First-principles data

CTe2 (Pbcn, orthorhombic), 2 GPa by DFT (LDA) (remark: doubtful: it includes the strain energy of another functional's geometry) → enthalpy difference with respect to the P42/mnm structure -53.76 meV/atom
CS2 (Pbcn, orthorhombic), 1.5 GPa by r2SCAN+D3(BJ) → enthalpy difference with respect to the P42/mnm structure -10.26 meV/atom
CSe2 (P63/mmc, hexagonal), 4 GPa by DFT (LDA) (remark: doubtful: it includes the strain energy of another functional's geometry) → enthalpy difference with respect to the P42/mnm structure 429.3 meV/atom